CsCl-type AgLi (Pm-3m), (110) surface plane, 9.0 Å slab
functional: LDA
remark: doubtful
density of electronic states g(E) within roughly 0.2 eV on either side of the Fermi level: 0.319 states/eV per atom

silver subfluoride (Ag2F) (P-3m1), (11-20) surface, 6.1 Å film
functional: r2SCAN+SOC
remark: doubtful: it includes the strain energy of another functional's geometry
γ_surf: 0.81 J m⁻²

1T-HfSe2 (P-3m1), sheet, 4 layers
functional: r2SCAN+rVV10
IP: 5.78 eV

Ga2Ni5FeN2 (I4/mmm)
functional: GGA-PBE
calculated bandgap: 0.00 eV

BaGeO3 (barium metagermanate) (P6_3/mmc)
functional: SevenNet-0 (machine-learned potential)
enthalpy of formation: -2.21 eV/atom

NiRuGeSi (P2_1)
functional: PET-OMat-S (machine-learned potential)
enthalpy of formation: -0.41 eV/atom

CdZn2SSe2 (Cm)
functional: HSE06+D3(BJ)
calculated E_g^dir: 2.028 eV

Ga3PAsSb (P3m1), (11-20) surface, 6.0 Å film
functional: r²SCAN
IP: 5.20 eV

TiZr2N3 (P-3m1), (10-10) surface plane, 5.5 Å slab
functional: GGA-PBE
work function: 3.62 eV

W2VTaO11 (R3m)
functional: HSE06
calculated bandgap: 2.47 eV

antifluorite dilithium selenide, (111) surface plane, 17.2 Å slab
functional: GGA-PBE
remark: doubtful: it includes the strain energy of another functional's geometry
γ_surf: 0.28 J m⁻²

Sc3In2GaN6 (C2)
functional: PET-OMat-S+D3(BJ) (machine-learned potential)
v_t (polycrystal): 4.230 km s⁻¹
elastic-constant Debye temperature T_D: 620.3 K

TiNiCu (I4mm), (110) surface, 4.4 Å film
functional: GGA-PBE
density of electronic states g(E) within roughly 0.2 eV on either side of the Fermi level: 0.907 states/eV per atom

SnGe2STe2 (Cm), (010) surface plane, 6.3 Å slab
functional: GGA-PBE
mean nearest-neighbour distance: 2.630 Å
film thickness t from the outermost nuclear positions: 4.317 Å
minimum distance between any two atoms: 2.198 Å

cubic disodium molybdate, Ta_{Mo} center, 1-in-8 replacement
functional: LDA
remark: doubtful: it includes the strain energy of another functional's geometry
substitutional energy: 0.81 eV

ordered Mg0.5Cd0.5Se (P6_3mc), (10-10) surface plane, 7.5 Å slab
functional: GGA-PBE
mean nearest-neighbour distance: 2.543 Å
film thickness t from the outermost nuclear positions: 7.029 Å
minimum distance between any two atoms: 2.462 Å

cubic CsO4Cl, (001) surface plane, 12.1 Å slab
functional: LDA
IP: 7.27 eV

ordered Si0.5Sn0.5 (P3m1), v_{Sn}⁰ center (next to 4 Sn), Si-rich environment, 24 atoms per supercell
functional: r²SCAN
remark: doubtful: it includes the strain energy of another functional's geometry
formation energy: 0.80 eV

CdS (cadmium monosulfide), (11-20) thin film, roughly 8 Å in thickness, outermost S sites occupied by Te
functional: r²SCAN
IP: 5.96 eV

Al (aluminium), Pb_{Al} center, Pb doping level: 1.85%
functional: GGA-PBE
mean distance between the dopant and its 12 nearest neighbours: 2.991 Å
volumetric strain based on volume per atom: 2.022 %

ScAlN2 (R-3m), (11-20) surface, 4.6 Å film
functional: GGA-PBE
mean nearest-neighbour distance: 2.025 Å
film thickness t from the outermost nuclear positions: 3.136 Å
minimum distance between any two atoms: 1.938 Å

gamma-Zn11Ir2, v_{Zn}⁰ center (12-fold site), 26-atom supercell
functional: GGA-PBE
remark: doubtful
density of electronic states g(E) within roughly 0.4 eV on either side of the Fermi level: 0.389 states/eV per atom

CuInSe2 (copper indium selenide) (P-4m2), Pb_{In} center, 1-in-8 replacement
functional: r²SCAN
cell parameter a: 4.158 Å
lattice constant c: 5.778 Å
mean distance between the dopant and its 4 nearest neighbours: 2.826 Å
volumetric strain based on volume per atom: 1.606 %

MoSnCdO6 (P312)
functional: PET-OMat-S (machine-learned potential)
bulk modulus B: 104 GPa